According to r2SCAN meta-GGA, the (112̄0) facet of ordered Cd₀.₅Hg₀.₅S₀.₅Se₀.₅ [P3m1] (4.2 Å film) has a calculated smallest direct gap of 2.151 eV. According to r2SCAN+SOC, the (101̄0) facet of Y₃As₂Bi [P3̄m1] (3.6 Å film) (remark: doubtful: the gap is so narrow that the bands may be crossed or inverted) has a calculated smallest direct gap of 0.038 eV. In the lab, La2O3 (C-form, Ia-3) shows an optical gap of 5.6 eV (film, onset of strong absorption, UV absorption edge). According to HISS+SOC, the (101̄1) facet of hexagonal La₂O₃ [P3̄m1] (11.8 Å film) has a calculated smallest direct gap of 2.380 eV. According to HSE06 hybrid DFT, a (010)-oriented film of CsRbTlBi (about 9 Å thick (on the ordered crystal's own axes), with Na for the outermost Rb) has a calculated smallest direct gap of 0.689 eV. According to HSE03, a two-dimensional (2D) nanosheet of BiSb₃Se₄Te₂ [Cm] (2 layers) has a calculated smallest direct gap of 1.060 eV. At the HSE06 hybrid DFT level, the (100) facet of Na₂PdSe₂ [Cmc2₁] (7.4 Å film) shows a calculated smallest direct gap of 1.033 eV. At the r2SCAN+D3(BJ)-ATM+SOC level, the (010) facet of Cd₃S₂Te [Imm2] (12.8 Å film) shows a calculated smallest direct gap of 1.279 eV. According to r2SCAN meta-GGA, the (010) facet of Cu₂O₃ [Fdd2] (8.9 Å film) has a calculated smallest direct gap of 0.410 eV. At the DFT-LDA level, the (112̄0) facet of Rb₂LiRhH₆ [P3̄m1] (8.9 Å film) shows a calculated smallest direct gap of 2.209 eV. According to LAK, a two-dimensional (2D) nanosheet of PbAt₂ [R3̄m] (1 layer) has a calculated smallest direct gap of 2.719 eV. Experiment gives bulk ZnBi2O6 (P42/mnm) an optical gap of 1.7 eV (diffuse reflectance). According to vdW-DF2, the (112̄0) facet of ZnBi₂O₆ [P3̄1m] (10.9 Å film) has a calculated smallest direct gap of 0.760 eV. According to HISS, the (112̄0) facet of SrMg₂As₂ [P3̄m1] (4.4 Å film) has a calculated smallest direct gap of 2.243 eV. According to HISS, the (112̄0) facet of ordered K₀.₅Na₀.₅CuTe [P3̄m1] (4.4 Å film) has a calculated smallest direct gap of 3.167 eV. At the HSE06 hybrid DFT level, the (100) surface of Rb2AgNbS4 [Fddd] (5.8 Å film) shows a calculated smallest direct gap of 1.082 eV. At the PBEsol+U level, the (001) facet of Na₂TiO₃ [C2/c] (5.0 Å film) shows a calculated smallest direct gap of 3.652 eV. At the HSE06+D3 level, a two-dimensional (2D) nanosheet of YHBrI [R3m] (1 layer) shows a calculated smallest direct gap of 4.460 eV.